lithium barium plutonium oxide Li2Ba2PuO6 (space group No. 166) by DFT (r2SCAN) => formation energy -2.7 eV/atom
ScMgPt2 (space group P4/mmm) by DFT (r2SCAN) => formation energy -1.1 eV/atom